We ran DFT-LDA on Cu3Ba2O5 [Cmmm, No. 65] and found that its cell volume per atom is 14.3 Å^3/atom.
We ran r²SCAN on BAl4As5 [I-4, No. 82] and found that its calculated density is 3.938 g/cc, its average nearest-neighbor distance is 2.278 angstrom, its lattice parameter a is 8.683 angstrom, its c lattice constant is 5.519 angstrom and its average B-site bond length (4 nearest neighbors) is 2.123 angstrom.
We ran SevenNet-l3i5 (machine-learned potential) on Ga2AgPdLa [I-4m2, No. 119] and found that its heat of formation is -0.62 eV atom⁻¹.
When LiY4LaS8 [I-4, No. 82] is calculated with MACE-MPA-0 (machine-learned potential), the heat of formation is -2.00 eV atom⁻¹.